Simulation summary

Within r2SCAN, a Ga atom (bonded to 5 O; 3.73 Å from the defect) at an O vacancy (charge +2; the missing O was bonded to 3 Ga; nearest metals Ga at 2.4 Å, Ga at 2.5 Å, Ga at 2.7 Å, Ga at 3.1 Å and Ga at 3.7 Å) in amorphous Ga2O3 (a-Ga2O3) (remark: not checked against measurements; a learned potential made the glass; includes a lasting rearrangement of the glass; without the cell's charged background, about 0.2 eV higher per unit of positive charge; with the core hole its sign may differ) is found to have an initial-state Ga 1s core-level binding energy shift relative to the Ga average in the defect-free film of 0.45 eV and a Ga 1s binding energy shift in the initial-state approximation, relative to the same atom without the defect of 0.28 eV. The recoil ejection of WH from the surface of initially clean W(110) surface with H at a coverage of 1.2 × 10¹⁴ cm⁻² (kick along the outward normal to the group WH as a whole with ligands that it shared with its neighbours, which has 10 W-W and 2 H-W bonds to the surface and whose W lies 1.10 Å below the highest atom, 0.85 nm² cell at 0 K) was studied in r2SCAN, where its mean length of its W-W bonds to the surface before the kick equals 2.89 Å, its mean length of its H-W bonds to the surface before the kick equals 1.99 Å, its pre-kick W-H bond length in the group equals 2.04 Å, its Σq_Bader of the group before the kick equals -0.38 e, its net Bader charge of the kicked tungsten atom prior to recoil equals 0.06 e and its average QTAIM charge of the W atoms directly bonded to it before the impulse equals 0.02 e. aniline adsorbed on diamond(111), with one H on each top C atom (molecularly adsorbed at 1.14 per nm²) was studied in r2SCAN+rVV10, where its slab deformation energy equals 0.00 eV, its energy cost of distorting the adsorbate from its free geometry to its adsorbed geometry equals 0.00 eV, its interaction term of the adsorption energy, with adsorbate and surface in their deformed geometries equals -0.54 eV and its ΔE_c,nl on adsorption (nonlocal dispersion term) equals -0.40 eV. An O atom (bonded to 3 Hf at 1.97 to 2.28 Å; 2.5 Å from the defect's centre; 4.2 Å into the amorphous HfO2 from the electrode's outer plane) at an O vacancy (2.2 Å into the amorphous HfO2 from the electrode's outer plane) in a stack of TiN(001)/a-HfO2/TiN(001) MIM structure was studied in r2SCAN (remark: one small model of the interface; the stack has a lower, rebuilt form; includes a wider rearrangement of the stack; atoms move off their sites), where its oxygen net charge from Bader partitioning of the ground-state density equals -1.34 e and its number of extra electrons on the core-ionised atom in bands within approximately 1 eV of the Fermi level equals 0.00. Within HSE06+D3(BJ), an O vacancy near the interface of amorphous Al2O3 on monolayer WSe2 (d = 3.8 Å from interface 2 into a-Al2O3, local coordination 3 × Al) (remark: one site in one model; a nearby site is lower; a lower state of another sort isn't counted; not converged with the cell's size; a lower structure may be missing; this method missed its lab check) is found to have an effective Hubbard correlation energy U of the defect at charge +1 of -0.80 eV. Within r2SCAN + Boltzmann transport with a constant mean free path, CaCd2Cu9 (space group P4/mbm) (r²SCAN geometry) (remark: not checked against measurements) is found to have an orbital magnetoresistance with the field perpendicular to the current (three-axis average, field × mean free path = 100 T nm) of 9.1 %, an orbital magnetoresistance with the field perpendicular to the current (three-axis average, field × mean free path = 1000 T nm) of 120 %, an orbital magnetoresistance with field parallel to current (average of three axes, B times mean free path = 100 T nm) of 5.0 % and an orbital magnetoresistance with field parallel to current (average of three axes, B times mean free path = 1000 T nm) of 48 %. Within HISS, a C-for-Al substitution in corundum (Al2O3) (total spin moment of 1 μB in the +2 charge state and 0 μB in the +1 charge state) (remark: such values missed their lab check) is found to have a relaxation energy in charge state +2, from the equilibrium geometry of charge state +1 of 1.55 eV, a S_HR in charge state +2, from the geometry of charge state +1 of 23, an accepting-mode phonon energy ħΩ for charge state +2, along the +2/+1 configuration coordinate of 60 meV, a relaxation energy in charge state +1, from the equilibrium geometry of charge state +2 of 1.69 eV, a S_HR in charge state +1, from the geometry of charge state +2 of 24 and an accepting-mode phonon energy ħΩ for charge state +1, along the +2/+1 configuration coordinate of 65 meV. A Ga atom (bonded to 4 O; 3.98 Å from the defect) at interstitial H (charge -1; as H on metal; nearest metals Ga at 1.6 Å, In at 2.1 Å, Zn at 2.9 Å, Zn at 3.4 Å and Zn at 3.4 Å) in amorphous In-Ga-Zn-O (In:Ga:Zn = 1:2:1) was studied in HSE06 on r2SCAN geometries (remark: such values missed their lab check; a learned potential made the glass; usually not the lowest form at this charge; includes a lasting rearrangement of the glass), where its C_Q(⁷¹Ga) equals 14.3 MHz. The recoil ejection of SiBr from the surface of initially bare Si(100), with buckled dimers (p(2×2)), then modified (added HBr: 1.7 per nm²) (kick along the outward normal to the group SiBr as a whole, which has 3 Si-Si bonds to the surface and whose Si lies 2.08 Å below the highest atom, 1.18 nm² cell at 0 K, one trajectory after a recoil of 18.89 eV) was studied in r2SCAN molecular dynamics, where its peak restoring force on the SiBr group equals 4.48 eV/Å, its outward z-displacement of SiBr at the point of maximum force equals 1.12 Å, its polar emission angle of SiBr on clearing the surface equals 8 °, its lateral center-of-mass kinetic energy of SiBr upon detachment from the surface equals 0.16 eV, its internal (rotational + vibrational) kinetic energy of the ejected SiBr as it comes clear equals 0.03 eV and its E_k(slab) when the SiBr gets clear of the surface equals 0.71 eV. Within optB86b-vdW, BP on MoSSe (Se-Mo-S from the bottom) in AbA Ca stacking (site order bottom to top, uppercase = anion, coherently strained layers) (remark: not checked against measurements; sensitive to the choice of valence shells) is found to have an energy vs. the AbA Bc stacking of 38.18 meV per unit cell and a spacing of the atomic planes bounding the van der Waals gap of 3.504 Å. A Cl atom (bonded to 2 Zn of the surface) of reacted Cl2 (split into Cl (on Zn) and Cl (on O and Zn)) on hydroxylated w-ZnO(0001) with a bridging OH coverage of 5.6 nm⁻² (surface concentration Γ = 0.92 nm⁻²) was studied in HSE06 ΔSCF on r2SCAN+rVV10 geometries (remark: not checked against measurements; the slab has an unscreened polarization field; other products may be lower), where its Cl 2p3/2 binding energy minus that of Cl bonded to Cl in gaseous Cl2 equals -6.51 eV. Within r2SCAN on HSE06 geometries, a Mo-for-Si substitution in β-CSi (3C polytype, charge 0, spin 1, about Td symmetry, nucleus: C with 4 Si at 1.89 Å, 3.62 Å from the atom with the most spin, mean of 12 alike) is found to have a net unpaired spin inside the atomic Voronoi polyhedron of 0.001 electrons. Within r2SCAN, an O atom (bonded to 3 In; 3.63 Å from the defect) at interstitial H (charge +1; as a hydroxyl; nearest metals In at 2.7 Å, In at 2.7 Å, In at 2.8 Å, In at 2.9 Å and In at 3.0 Å) in a-InGaO (In:Ga = 3:1) (remark: such values missed their lab check; a learned potential made the glass; includes a lasting rearrangement of the glass) is found to have a ¹⁷O NMR quadrupolar coupling parameter C_Q of 3.85 MHz and an EFG asymmetry parameter η of 0.25. Within r2SCAN+rVV10, a metal–ferroelectric–metal stack (P4mm KNbO3 (001) film, RhAl (001) electrodes with Rh termination, short-circuited) (16 cation planes thick, ending in NbO2 below and KO above, CsCl-type RhAl strained to fit the film, abrupt single-domain model, polarized toward the top interface, reached by spontaneous reversal from the opposite polarity, planes counted from the interface that the polarization points away from) (remark: not checked against measurements; the electrode is strained by up to 5.6%) is found to have an out-of-plane polar cation–anion displacement δ_z in cation plane 7 of 0.15 Å, an out-of-plane polar cation–anion displacement δ_z in cation plane 8 of 0.09 Å, an out-of-plane polar cation–anion displacement δ_z in cation plane 9 of 0.15 Å, an out-of-plane polar cation–anion displacement δ_z in cation plane 10 of 0.09 Å, an out-of-plane polar cation–anion displacement δ_z in cation plane 11 of 0.15 Å and an out-of-plane polar cation–anion displacement δ_z in cation plane 12 of 0.09 Å. Within HSE06 on r2SCAN geometries, an In atom (bonded to 6 O; 3.11 Å from the defect) at interstitial H (charge +1; as a hydroxyl; nearest metals In at 2.4 Å, In at 2.6 Å, Zn at 2.8 Å, In at 2.8 Å and In at 2.8 Å) in amorphous In-Zn oxide (In:Zn = 5:1) (remark: such values missed their lab check, which had only other elements; a learned potential made the glass) is found to have a ¹¹⁵In C_Q of -189 MHz. the aqueous conversion of [Ti(C6H6O7)(OH)(H2O)2] (distorted octahedral, doublet, ligand bound by 1 alcohol OH and 2 carboxyl O, protonated at carboxyl O and coordinated alcohol O) to [Ti(C6H5O7)(H2O)4] (pentagonal bipyramidal, doublet, ligand bound by 1 alcohol O and 2 carboxyl O, protonated at carboxyl O) (balanced by liquid water; ligand, in any protonation state: citrate) was studied in r2SCAN-D4/SMD//B3LYP-D4 with no outer waters (remark: not checked against measurements), where its standard-state Gibbs free energy change (25 °C) equals 14.8 kJ mol⁻¹. Within DD-r2SCAN, the Al-Sn pair (Al_Si–Sn_Si) in alpha-quartz O2Si (space group P3_221) (net spin moment: 2 μB for charge +1, 1 μB for charge 0, metastable defect configuration for charge 0) (remark: from an extrapolated curve; such barriers missed their lab check, and real ones can be far lower) is found to have a classical hole capture barrier at charge 0 from the configuration coordinate diagram of 0.04 eV. Within RPBE//rev-vdW-DF2, CH3OH adsorbed on Rh(211) precovered with 1.7 (MeCp) per nm² (1.78 nm² cell) (remark: the same calculation in rev-vdW-DF2 missed its lab check on clean surfaces; the layer has a lower arrangement that the search missed) is found to have an adsorbate binding energy (negative = attractive) of -0.12 eV. Co on La's site in hexagonal La2O3 (space group P-3m1) (net spin 2 μB at charge -2 and 1 μB at charge -3) was studied in r2SCAN (remark: it has rearranged away from the named sites; such energies were too low in their lab check), where its vertical photoionisation energy for electron release from charge state -3 equals 1.10 eV. Within r2SCAN, a Gd-for-Be substitution in wurtzite BeO (space group P6_3mc) is found to have a shortest Gd–O separation, defect charge -2 of 2.11 Å, a Gd off-site displacement, q = -2 of 0.39 Å, a shortest Gd–O separation, defect charge -3 of 2.13 Å and a Gd off-site displacement, q = -3 of 0.39 Å. Within harmonic transition-state theory on RPBE//rev-vdW-DF2, the reaction AlH3(N(CH3)3)* → AlH3* + N(CH3)3* on Al-terminated RuAl(100) precovered with 1.9 dmbd per nm² (1.61 nm² cell, dmbd: 2,3-dimethylbutadiene) (remark: only an estimate, as no saddle converged; may be too fast, as any rise to the separated fragments isn't counted) is found to have a log10(k_1/s⁻¹), forward step, T = 200 °C of 9.1, a log10(k_1/s⁻¹), forward step, T = 300 °C of 10.0, a log10(k_1/s⁻¹), forward step, T = 400 °C of 10.6 and a log10(s_r) at 300 °C, with s_r the reactive sticking coefficient without blocking by the layer of -0.8. SZn (space group P6_3mc) (wurtzite-type, stretched along [10-10] with transverse and shear stresses relaxed to zero) was studied in RPBE, where its σ_true at 1% tensile strain equals 0.84 GPa, its σ_true at 2.5% tensile strain equals 2.07 GPa, its σ_true at 5% tensile strain equals 4.07 GPa, its σ_true at 7.5% tensile strain equals 5.91 GPa, its σ_true at 10% tensile strain equals 7.42 GPa and its σ_true at 12.5% tensile strain equals 8.30 GPa. a Si vacancy near the SiO2/relaxed Si0.25Ge0.75(001) interface (interface 1, 8.0 Å into the Si0.25Ge0.75 layer, first shell 3 Ge + 1 Si, E_F at the VBM (Si0.25Ge0.75), μ_Si from elemental Si) was studied in r2SCAN (remark: one site in one model; includes a wider rearrangement of the stack; not checked against measurements), where its formation energy of the -4 charge state equals 4.84 eV. Within r2SCAN, a Ga atom (bonded to 4 O; 2.78 Å from the defect) at an O vacancy holding one H (charge -1; as H on metal; the missing O was bonded to 2 In and 1 Zn; nearest metals In at 1.8 Å, In at 1.9 Å, Zn at 2.2 Å, Ga at 2.8 Å and Ga at 3.0 Å) in amorphous InGaZnO4 (a-InGaZnO4) (remark: not checked against measurements; a learned potential made the glass; the structure isn't a minimum in HSE06; it may ionize in a larger cell; metals trap two of the electrons, and in HSE06 such forms are almost never as stable as charge +1; without the cell's charged background, about 0.2 eV higher per unit of positive charge; with the core hole its sign may differ) is found to have an initial-state Ga 1s core-level binding energy shift relative to the Ga average in the defect-free film of 0.00 eV and a Ga 1s binding energy shift in the initial-state approximation, relative to the same atom without the defect of 0.08 eV. An ordered monolayer of the carboxylic acid C12H25NO2 (R-COOH → RCOO* + ½ H2, R = 11-aminoundecyl) on pristine (111) facet of Ir (3.93 molecules/nm², 1 per cell) was studied in rev-vdW-DF2, where its number of gauche torsions along the tails, N_g equals 0 per cell, its mean number of surface anchoring bonds equals 2 per molecule and its mean d(O_mol–Ir_surf) equals 2.11 Å. the TS of the protolysis Al(CH3)ClI(g) + HI(g) → AlClI2(g) + CH4(g) (singlet reaction channel) was studied in ωB97X-D3(BJ), where its absolute value of the imaginary frequency equals 829 cm-1, its additional inter-reactant Al–H bond distance equals 1.91 Å, its Mayer bond order of the additional Al–H bond between the two reactants equals 0.14 and its q_Hirshfeld (first reactant fragment) equals -0.11 e. An O atom (of a hydroxyl; neighbours Ga at 1.87 Å (which has 4 O), In at 2.16 Å (5 O); H at 1.006 Å; 1.01 Å from the defect) at interstitial H (charge +1; as a hydroxyl; nearest metals Ga at 2.5 Å, Zn at 2.6 Å, Ga at 2.7 Å, In at 2.7 Å and In at 2.8 Å) in amorphous In-Ga-Zn-O (In:Ga:Zn = 1:1:2) was studied in r2SCAN with a full core hole (remark: such values missed their lab check; a learned potential made the glass; includes a lasting rearrangement of the glass), where its change in oxygen K-edge X-ray absorption onset energy from that of the same atom without the defect equals 1.49 eV and its centre-of-gravity shift of the O K-edge absorption spectrum with respect to the same atom in the defect-free cell equals 1.20 eV. The Nb-vacancy pair (Nb_Sn–V_Sn) in tetragonal rutile O2Sn (charge -2, spin 1/2, about C1 symmetry, nucleus: Sn with 6 O at 2.02 to 2.07 Å, 2.06 Å from the atom with the most spin) was studied in DD-PBE0 on HSE06 geometries (remark: the isotropic part lacks core polarization), where its isotropic ¹¹⁹Sn hyperfine coupling constant A_iso equals 247 MHz and its axial component b of the tin-119 hyperfine tensor (A∥ = A_iso + 2b) equals 5.23 MHz. An O atom (bonded to 1 Ga and 3 Zn; 3.69 Å from the defect) at an O vacancy holding two H (charge +2; as one H on metal and a hydroxyl; the missing O was bonded to 1 Ga and 3 Zn; nearest metals Ga at 1.7 Å, Zn at 2.1 Å, Zn at 2.1 Å, Zn at 2.3 Å and Zn at 3.4 Å) in amorphous Ga-Zn oxide (Ga:Zn = 1:5) was studied in r2SCAN (remark: not checked against measurements; a learned potential made the glass; without the cell's charged background, about 0.2 eV higher per unit of positive charge; with the core hole its sign may differ), where its initial-state O 1s core-level binding energy shift relative to the O average in the defect-free film equals -0.05 eV and its O 1s binding energy shift in the initial-state approximation, relative to the same atom without the defect equals -0.10 eV. substitutional Cl at the O site in a-InGaZnO with In:Ga:Zn = 5:1:6 (O site originally coordinated by Ga (1.84 Å) and two In (2.06 and 2.16 Å)) was studied in DD-PBE0 (remark: a learned potential made the glass; not checked against measurements; one site in one model; a lower form exists), where its Fermi level, counted upwards from the conduction band minimum, at which the ion takes two electrons and parts into a neutral O vacancy and a distant ion (charge +1) equals -0.25 eV. 4H-SiC (P63mc) doped with 7.6×10²⁰ cm⁻³ In (1.56% of the Si sublattice) (periodic array of neutral dopants, site beside 4 C (hexagonal), at the undoped r2SCAN lattice, a competing form, moved to the site beside 4 C (quasi-cubic), site symmetry 3m) was studied in r2SCAN (remark: not checked against measurements), where its energy relative to the preferred configuration with 3m site symmetry equals 0.04 eV, its ⟨d_NN⟩ around In equals 2.125 Å, its minimum nearest-neighbour distance of In equals 2.112 Å, its length of the longest bond between indium and its nearest neighbours equals 2.130 Å, its In off-center displacement equals 0.02 Å and its magnetic moment per impurity atom equals 0.23 Bohr magnetons. The V_N–Br complex in NTi2 (space group P4_2/mnm) (Br uptake from HBr with H2 evolution, at a site bordered by 6 Ti, counting the cost of creating the vacancy by moving one N to its elemental phase) was studied in r2SCAN+rVV10 on rescaled r2SCAN geometries (remark: not checked against measurements), where its heat of solution without zero-point correction equals 7.06 eV and its energy of solution corrected for zero-point vibrations using r2SCAN frequencies equals 7.08 eV.